First-principles data

ScNiSn [P-62m, hexagonal]; r²SCAN; shear modulus 64 GPa; Young's modulus 162 GPa
AgI [P6_3mc, hexagonal]; r²SCAN+rVV10; shear modulus 7 GPa; Young's modulus 18 GPa; vs expt.: AgI (wurtzite, P63mc): shear modulus 4.39 GPa (298 K, Hill average of measured single-crystal constants, ultrasonic pulse); AgI (β, P63mc): Young's modulus 12 GPa
VSbO5 [Cc, monoclinic]; r²SCAN; shear modulus 25 GPa; Young's modulus 63 GPa
Ti4InAlN2 [Pmma]; r²SCAN; shear modulus 113 GPa; Young's modulus 274 GPa
Li6TaNbTe8 [P-4m2, tetragonal]; r²SCAN; shear modulus 4 GPa; Young's modulus 11 GPa
PrMo2Si2C [P4/mmm, tetragonal]; r²SCAN+rVV10; shear modulus 105 GPa; Young's modulus 265 GPa
BaSrCu2O4 [P4/mmm, tetragonal]; r²SCAN+U; shear modulus 69 GPa; Young's modulus 172 GPa
AgCd2AlTe4 [I-42m, tetragonal]; r²SCAN+rVV10; shear modulus 15 GPa; Young's modulus 41 GPa